formula, symmetry, method, volume [Å³/atom]
orthorhombic Ba3CuSi2, "Pnma, No. 62", r²SCAN, 32.7
tetragonal Hf4MoPd, "P4/mmm, No. 123", r²SCAN, 19.2
Y8P3SeS4, R-3m, r²SCAN, 22.2
monoclinic Ba2N2Te, "C2/c, No. 15", r2SCAN+rVV10, 28.0